DFT results

NiSi (Pnma, no. 62), shear displacement by [010] across the (001) plane, interplanar spacing at the slip plane 0.93 Å, lattice parameters b < a < c
functional: r2SCAN
slip vector length: 3.345 Å